First-principles data

According to DFT (r2SCAN), a neutral phosphorus vacancy (V_P) (site 6 of 8) in ordered In0.125Ga0.25Al0.625P (Pm) (32-atom cell) (remark: doubtful) has a total spin magnetic moment of the cell of 1 μ_B.

At the hybrid DFT (HSE06) level, a cadmium-on-tin substitution (Cd_Sn) in ilmenite zinc metastannate (1 in 8) shows a unit-cell edge length a of 5.304 angstrom, a lattice parameter c of 14.14 angstrom, a mean dopant–neighbour distance over the 6 closest atoms of 2.177 angstrom and an atomic volume change ΔΩ/Ω0 of 0.552 %.

According to hybrid DFT (HSE06), Ag substituting for Ir in IrAl6Si2 (P31m) (1 in 6) has an energy of substitution of 3.62 eV.

At the DFT (r2SCAN) level, ordered Mo0.5W0.5Pt2Si3 (Pm) shows an average distance between Mo and its 10 nearest neighbours of 2.669 angstrom and an average distance between W and its 10 nearest neighbours of 2.672 angstrom.

According to hybrid DFT (HSE06), InGa7P2As6 (Cmm2) has a computed widest gap in the density of states around EF of 1.446 eV and a computed occupied-unoccupied gap of 1.446 eV.

At the DFT (r2SCAN) level, the (100) surface of Pt3Cu4 (I4/mmm) (4.1 Å film) shows an average nearest-neighbor distance ⟨dNN⟩ of 2.482 angstrom, a film thickness (nucleus to nucleus) of 3.638 angstrom and a shortest interatomic contact of 2.347 angstrom.

At the SCAN level, CsThS2F (P21/m) (remark: doubtful) shows an electron effective mass of 1.27 m_0.

According to DFT (r2SCAN), the (11-20) surface of BaRu2O6 (P-31m) (7.9 Å film) has a mean density of states in a window of roughly ±0.2 eV centred on EF of 0.409 states/eV per atom.

At the hybrid DFT (HSE06) level, huntite-type ErAl3B4O12 shows a largest atomic spin magnetic moment of 2.979 μ_B.

At the rMS-RPBEl level, a tin-on-gallium substitution (Sn_Ga) in Ca5GaGe2 (I4/mcm) (1 in 4) (remark: doubtful: the average over energy may be far from the value at the Fermi level itself, and can even change the other way) shows a mean density of states in a window of roughly ±0.4 eV centred on EF of 0.542 states/eV per atom.

According to HSE06+D3, As4O2SeS3 (Cm) has a ρ_calc of 4.266 g/cc, an average nearest-neighbor distance ⟨dNN⟩ of 2.104 angstrom, a unit-cell edge length a of 10.74 angstrom, a b-axis length of 3.859 angstrom, a lattice parameter c of 9.746 angstrom and a β angle of the conventional unit cell of 102.4 deg.

At the PBEsol+D3(BJ) level, a boron-on-germanium substitution (B_Ge) in magnesium orthogermanate (Mg2GeO4) (Fd-3m) (1 in 8) shows an energy of substitution of 2.38 eV.

According to DFT (r2SCAN), Au2Cu (Pnma) has a mean density of states in a window of roughly ±0.4 eV centred on EF of 0.287 states/eV per atom.

At the r2SCAN+SOC level, the (11-20) surface of ScPdSi (P-6m2) (8.4 Å film) shows a vacuum work function of 4.09 eV.

According to r2SCAN+rVV10, the (111) surface of Rb2RuI6 (Fm-3m) (6.4 Å film) has a vacuum work function of 5.48 eV.

At the r2SCAN+D3(BJ) level, ordered NiTe0.5Se1.5 (R-3m) shows a mean density of states in a window of roughly ±0.4 eV centred on EF of 0.494 states/eV per atom.